DFT results

Task: estimate the DFT-r2SCAN result for U2SbO2 [I4/mmm].
Answer: electrons per atom (filled shells, Sb 5p) 3.6, band centre from the Fermi level (filled shells, Sb 5p) -2.30 eV, electrons per atom (filled shells, O 2p) 4.6 and band centre from the Fermi level (filled shells, O 2p) -5.98 eV